Calculated properties

Compound	Space group	Case	Method	Remark	Result
SiSn	Pmma	-1.2% isotropic strain within the (100) plane	GFN1-xTB (tight binding)	-	energy relative to the unstrained cell 3.048 meV/atom; mean in-plane stress, positive in tension -1.490 GPa
ZrTe2	-	2D sheet, ε_biax = +1.5% in plane	PBEsol	doubtful	energy relative to the unstrained cell 3.708 meV/atom
wurtzite CdS	-	+1.2% isotropic strain within the (11-20) plane	CHGNet 0.3.0 (machine-learned potential)	-	energy relative to the unstrained cell 1.459 meV/atom; mean in-plane stress, positive in tension 0.564 GPa
orthorhombic Ca3Mn2O7	Cmc21	+3% axial strain along [001] at fixed cross-section	PET-OMat-S (machine-learned potential)	-	energy relative to the unstrained cell 5.838 meV/atom; uniaxial stress, positive in tension 5.193 GPa
LiNiO6Cl	P312	-1% biaxial strain in the (11-20) plane	PBE	-	energy relative to the unstrained cell 1.380 meV/atom; mean in-plane stress, positive in tension -1.742 GPa
CuGaW2O8	P2	+1.5% isotropic strain within the (001) plane	PBEsol	-	energy relative to the unstrained cell 3.711 meV/atom; mean in-plane stress, positive in tension 3.612 GPa
Cd4SbB3O10	Cm	-3% isotropic strain within the (010) plane	MACE-MPA-0 (machine-learned potential)	-	energy relative to the unstrained cell 12.20 meV/atom; mean in-plane stress, positive in tension -5.281 GPa
19H-SiC	P3m1	+4.5% uniaxial strain along [0001], other dimensions held	PBEsol	doubtful	energy relative to the unstrained cell 33.16 meV/atom
MgZn3O4	Cm	+1% axial strain along [001] at fixed cross-section	rigid-ion Morse (force field)	-	energy relative to the unstrained cell 0.732 meV/atom; uniaxial stress, positive in tension 1.991 GPa
CdZnSn2O6	R3	+2% isotropic strain within the (10-10) plane	MACE-MPA-0+D3(BJ) (machine-learned potential)	-	energy relative to the unstrained cell 5.872 meV/atom; mean in-plane stress, positive in tension 3.595 GPa
In3Ga2PAs4	Imm2	under +4.5% shear between [001] and [010]	LDA	-	energy relative to the unstrained cell 6.851 meV/atom; shear stress 1.938 GPa
SiGe7	Cm	+1% isotropic strain within the (010) plane	r²SCAN	-	energy relative to the unstrained cell 2.271 meV/atom; mean in-plane stress, positive in tension 1.827 GPa
Pb4SSeTe2	Pmm2	-0.8% isotropic strain within the (010) plane	GFN1-xTB (tight binding)	-	energy relative to the unstrained cell 3.108 meV/atom; mean in-plane stress, positive in tension -2.277 GPa
RbNaCO3	P3m1	-1.5% uniaxial strain parallel to [0001]	PET-OMAD-S (machine-learned potential)	-	energy relative to the unstrained cell 0.337 meV/atom; uniaxial stress, positive in tension -0.453 GPa
Sc3CoC4	Immm	under biaxial strain of +2% in the (001) plane, other dimensions fixed	PET-MAD-S 1.6 (machine-learned potential)	-	energy relative to the unstrained cell 10.98 meV/atom; mean in-plane stress, positive in tension 7.725 GPa
CoPb2TeO6	Fm-3m	+2% isotropic strain within the (001) plane	PET-OMat-S (machine-learned potential)	not the ground state	energy relative to the unstrained cell 4.590 meV/atom; mean in-plane stress, positive in tension 2.832 GPa
MgCo3Ni3Sn6	Cmm2	under biaxial strain of +1.6% in the (001) plane, other dimensions fixed	PET-OMat-S (machine-learned potential)	-	energy relative to the unstrained cell 6.286 meV/atom; mean in-plane stress, positive in tension 3.655 GPa
InGaAlN3	Cm	+1.5% biaxial strain in the (001) plane	PET-OMat-S+D3(BJ) (machine-learned potential)	-	energy relative to the unstrained cell 4.872 meV/atom; mean in-plane stress, positive in tension 4.111 GPa
HfZrS4	-	2D sheet, ε_biax = +1% in plane	LDA	-	energy relative to the unstrained cell 2.069 meV/atom; mean in-plane stress, positive in tension 0.951 N/m
Ba2TiSnO6	P4/mmm	-1% uniaxial strain parallel to [001]	r²SCAN	-	energy relative to the unstrained cell 1.186 meV/atom; uniaxial stress, positive in tension -2.576 GPa
In5GaP2Sb4	Cm	-2% isotropic strain within the (001) plane	PET-MAD-S 1.6+D3(BJ) (machine-learned potential)	-	energy relative to the unstrained cell 7.945 meV/atom; mean in-plane stress, positive in tension -2.183 GPa
Hg4ZnSe5	R3m	-1% uniaxial strain along [0001]	PBE	-	energy relative to the unstrained cell 0.547 meV/atom; uniaxial stress, positive in tension -0.590 GPa
CuPt-ordered InGaAs2	R3m	+1% isotropic strain within the (0001) plane	r²SCAN	-	energy relative to the unstrained cell 2.098 meV/atom; mean in-plane stress, positive in tension 1.291 GPa
Ge2SiN4	Pm	under +3.6% shear between [001] and [010]	MACE-MPA-0 (machine-learned potential)	-	energy relative to the unstrained cell 3.285 meV/atom; shear stress 2.469 GPa
InGa2Sb3	I-4m2	-1.2% isotropic strain within the (100) plane	PBEsol	-	energy relative to the unstrained cell 2.695 meV/atom; mean in-plane stress, positive in tension -1.166 GPa
B2AlP2As	P3m1	+2.4% uniaxial strain parallel to [0001]	PBEsol	-	energy relative to the unstrained cell 7.338 meV/atom; uniaxial stress, positive in tension 6.488 GPa
CuPt-ordered InGaP2	R3m	under biaxial strain of +3% in the (0001) plane, other dimensions fixed	GFN1-xTB (tight binding)	-	energy relative to the unstrained cell 20.61 meV/atom; mean in-plane stress, positive in tension 4.248 GPa
Hf2ZrTi2N5	R-3m	+0.75% uniaxial strain parallel to [0001]	MACE-MPA-0 (machine-learned potential)	-	energy relative to the unstrained cell 0.584 meV/atom; uniaxial stress, positive in tension 2.260 GPa
NbTi5O12	C2/m	-0.8% isotropic strain within the (001) plane	GFN1-xTB (tight binding)	-	energy relative to the unstrained cell 1.095 meV/atom; mean in-plane stress, positive in tension -2.266 GPa
AlSb	F-43m	-1.2% biaxial strain in the (001) plane	PBE	-	energy relative to the unstrained cell 2.236 meV/atom; mean in-plane stress, positive in tension -0.985 GPa
Ba2AgSb	Fm-3m	+3% biaxial strain in the (001) plane	optB88-vdW	-	energy relative to the unstrained cell 14.07 meV/atom; mean in-plane stress, positive in tension 1.962 GPa
SnSiC2	P3m1	-3% uniaxial strain along [1-100]	PET-MAD-S 1.6 (machine-learned potential)	-	energy relative to the unstrained cell 11.55 meV/atom; uniaxial stress, positive in tension -9.368 GPa